monoclinic Ba₂SrAl₂As₄(010) surface (C2/m, no. 12), d_slab = 8.3 Å by PBEsol => ionization potential (IP) 3.34 eV
monoclinic Pb₇Se₆Te(100) surface (C2/m, no. 12), d_slab = 13.6 Å by r²SCAN+SOC => ionization potential (IP) 4.66 eV